HSE gives Ti4AgAl3 (space group I4/mmm) (on the lattice of Sc4AgAl3) a near-Fermi-level density of states (DOS, window half-width ≈ 0.2 eV) of 0.647 states/eV per atom.

HSE predicts that BaSr2CaTa2O9 (space group P-3m1, trigonal) has a calculated Eg of 4.78 eV.